Computed values

When the (001) surface of FeTi2O5 [Cmcm] (15.0 Å film) is calculated with r2SCAN, the ionization energy is 3.8 eV.